DFT results

Task: estimate the PBEsol ΔSCF on r2SCAN+rVV10 geometries result for a surface O atom (bonded to H and Hf, and to Mo of the adsorbate; 0.1 Å below the adsorbate-free surface's top heavy atom; one of 2 alike) beside intact adsorbed Mo(NMe2)4 on amorphous HfO₂ with a surface OH density of 6.7 nm⁻² (adsorbed at an areal density of 0.84/nm²) (remark: its lab check passed, but had no case like this; one small patch, and a learned potential made the glass; a lower magnetic state wasn't used; at best metastable, as a reacted form is lower).
Answer: core-level O 1s binding energy (from the vacuum level of the adsorbate-free surface, calibrated to one measured line) 536.03 eV and core-level O 1s binding-energy shift (relative to the substrate's own line) 1.52 eV

Q: What does RPBE ΔSCF on r2SCAN+rVV10 geometries give for an O atom (bonded to Mo, and to 2 Cu of the surface) of intact adsorbed MoO2Cl2 on clean (100) surface of copper (adsorbed at an areal density of 0.99/nm²) (remark: its lab check passed, but had no case like this; at best metastable, as a reacted form is lower)?
A: The core-level O 1s binding energy (from the Fermi level, calibrated to one measured line) is 530.54 eV.

Task: estimate the LAK ΔSCF on r2SCAN geometries result for an added O atom (bonded to 6 Ti at 2.15 to 2.48 Å; 4.4 Å into the electrode from the electrode's outer plane) at O on N's site (4.4 Å into the electrode from the electrode's outer plane) in a stack of monoclinic HfO₂(010) sandwiched between TiN(001) electrodes with an excess of 7.5 O atoms/nm² (remark: atoms' shifts narrowly missed their lab check; one small model of the interface).
Answer: core-level O 1s binding energy (from the Fermi level, calibrated to one measured line) 530.85 eV

Q: What does r2SCAN ΔSCF on r2SCAN+rVV10 geometries give for a surface O atom (bonded to H and Al, and to Hf of the adsorbate; level with the adsorbate-free surface's top heavy atom) beside intact adsorbed Hf(OiPr)4 on amorphous Al2O3 with 7.2 OH per nm² (coverage 0.45 per nm²) (remark: its lab check passed, but had no case like this; one small patch, and a learned potential made the glass; the surface is metastable, as it has a lower form)?
A: The core-level O 1s binding energy (from the vacuum level of the adsorbate-free surface, calibrated to one measured line) is 537.09 eV, the core-level O 1s binding-energy shift (relative to the substrate's own line) is 1.06 eV, the initial-state part of the O 1s shift (relative to the substrate's own line) is 0.43 eV and the final-state (screening) part of the O 1s shift (relative to the substrate's own line) is 0.63 eV.

Task: estimate the r2SCAN ΔSCF on r2SCAN+rVV10 geometries result for a surface O atom (bonded to 2 Ga, and to Al of the adsorbate; level with the adsorbate-free surface's top heavy atom) beside reacted AlEt3 (split into C4H10Al (on Ga and O) and C2H5 (on Ga)) on bare β-Ga₂O₃ (010) surface (adsorbed at an areal density of 0.73/nm²) (remark: its lab check passed, but had no case like this; the surface is metastable, as it has a lower form; other products may be lower).
Answer: core-level O 1s binding energy (from the vacuum level of the adsorbate-free surface, calibrated to one measured line) 536.80 eV, core-level O 1s binding-energy shift (relative to the substrate's own line) 0.46 eV, initial-state part of the O 1s shift (relative to the substrate's own line) 0.31 eV and final-state (screening) part of the O 1s shift (relative to the substrate's own line) 0.15 eV

Task: estimate the r2SCAN ΔSCF on r2SCAN+rVV10 geometries result for a surface O atom (bonded to 2 Zn, and to Zr of the adsorbate; 0.3 Å below the adsorbate-free surface's top heavy atom) beside the adsorbed product of the step O-H* + O-ZrCl3* → (O)2ZrCl2* + HCl (earlier: ZrCl4 binds at O-H and loses Cl as HCl) on amorphous InGaZnO₄ with a surface OH density of 6.9 nm⁻² (adsorbed at an areal density of 0.86/nm²) (remark: its lab check passed, but had no case like this; one small patch, and a learned potential made the glass; the surface is metastable, as it has a lower form; the product may have lower forms).
Answer: core-level O 1s binding energy (from the vacuum level of the adsorbate-free surface, calibrated to one measured line) 534.70 eV, core-level O 1s binding-energy shift (relative to the substrate's own line) 0.15 eV, initial-state part of the O 1s shift (relative to the substrate's own line) -0.12 eV and final-state (screening) part of the O 1s shift (relative to the substrate's own line) 0.27 eV

Q: What does r2SCAN ΔSCF on r2SCAN+rVV10 geometries give for a surface O atom (bonded to 3 In, and to C of the adsorbate; 0.2 Å above the adsorbate-free surface's top heavy atom) beside intact adsorbed hexafluoroacetylacetone (enol) on In₂O₃(111) (bixbyite, clean surface) (adsorbed at an areal density of 0.56/nm²) (remark: its lab check passed, but had no case like this)?
A: The core-level O 1s binding energy (from the vacuum level of the adsorbate-free surface, calibrated to one measured line) is 536.53 eV, the core-level O 1s binding-energy shift (relative to the substrate's own line) is 1.59 eV, the initial-state part of the O 1s shift (relative to the substrate's own line) is 0.82 eV and the final-state (screening) part of the O 1s shift (relative to the substrate's own line) is 0.77 eV.

Task: estimate the r2SCAN ΔSCF on r2SCAN+rVV10 geometries result for an O atom (in Cl2OS; bonded to S, and to Si of the surface) of reacted SOCl2 (turned into CH3Cl2OS (with CH3 from the slab, on Si)) on α-cristobalite SiO₂(101) with OSiMe3 and OH coverages of 2.4 and 2.4 nm⁻² (adsorbed at an areal density of 0.61/nm²) (remark: its lab check passed, but had no case like this; one of several forms of this termination; other products may be lower).
Answer: core-level O 1s binding energy (from the vacuum level of the adsorbate-free surface, calibrated to one measured line) 536.60 eV, core-level O 1s binding-energy shift (relative to the substrate's own line) -0.67 eV, initial-state part of the O 1s shift (relative to the substrate's own line) 0.27 eV and final-state (screening) part of the O 1s shift (relative to the substrate's own line) -0.94 eV